Simulation summary

r²SCAN run on MnNb3S6(0001) surface in P6322, top layer half a layer of Mn, then 3 S finished: outward relaxation of surface Mn atoms relative to the slab center = -0.36 Å